Compound	Symmetry	Case	Method	Remark	Net p spin on the atom (in its PAW sphere) [electrons]
alpha-quartz SiO2	-	Cd dopant on a Si site (Cd_Si), charge -1, spin 1/2, about C1 symmetry, nucleus: O with 2 Si at 1.60 to 1.62 Å, 2.55 Å from the atom with the most spin	HSE06	-	0.049
baddeleyite-type HfO2	-	Ta dopant on a Hf site next to a Mg dopant on a Hf site (Ta_Hf–Mg_Hf), charge 0, spin 1/2, about C1 symmetry, nucleus: O with 3 Hf at 2.04 to 2.18 Å, 2.73 Å from the atom with the most spin	HSE06	this charge is never the stable one	0.039
monoclinic ZrO2	-	Ba dopant on a Zr site (Ba_Zr), charge -1, spin 1/2, about C1 symmetry, nucleus: O with 2 Zr at 2.01 to 2.08 Å, 1 O at 2.05 Å and 1 Ba at 2.46 Å, 2.05 Å from the atom with the most spin	HSE06	this charge is never the stable one	0.389
wurtzite AlN	P63mc	B on Al's site next to S on N's site, charge 0, spin 1/2, about Cs symmetry, nucleus: N with 1 B at 1.60 Å and 3 Al at 1.90 to 1.93 Å, 1.6 Å from the atom with the most spin, mean of 2 alike	HSE06	this charge is never the stable one	0.009
alpha-Al2O3	R-3c	Si on Al's site next to Zn on Al's site, charge -1, spin 1/2, about C1 symmetry, nucleus: O with 3 Al at 1.80 to 1.91 Å, 2.3 Å from the atom with the most spin	HSE06	this charge is never the stable one	0.054
ordered Hf0.5Zr0.5O2	#7	Mg dopant on a Hf site next to a F dopant on an O site (Mg_Hf–F_O), polar orthorhombic phase, Hf and Zr in alternate (001) planes, charge 0, spin 1/2, on the O site with 1 Hf and 2 Zr at a mean 2.11 Å, about C1 symmetry, nucleus: O with 1 Hf at 2.00 Å, 1 Zr at 2.10 Å and 1 Mg at 2.16 Å, 2.63 Å from the atom with the most spin	HSE06	this charge is never the stable one	0.042
wurtzite GaN	-	Cd dopant on a Ga site next to a Ca dopant on a Ga site (Cd_Ga–Ca_Ga), charge -1, spin 1/2, about Cs symmetry, nucleus: N with 4 Ga at 1.93 to 1.96 Å, 2.91 Å from the atom with the most spin, mean of 2 alike	HSE06	-	0.028